DFT results

Calculations on an O atom (neighbours In at 2.07 Å (which has 5 O), In at 2.12 Å (5 O), In at 2.16 Å (5 O); 2.6 Å from the defect) at an O vacancy (charge +2; the missing O was bonded to 3 In and 1 Zn; nearest metals Zn at 2.3 Å, In at 2.3 Å, In at 2.4 Å, In at 2.7 Å and Zn at 3.1 Å) in amorphous In-Ga-Zn oxide (In:Ga:Zn = 10:1:1) with r2SCAN with half a core hole (remark: such values missed their lab check; a learned potential made the glass) yield an oxygen K-edge absorption threshold shift ΔE relative to the same atom in the absence of the defect of -0.02 eV and a shift of the intensity-weighted mean energy of the O K-edge absorption vs. the same atom with the defect absent of 0.13 eV.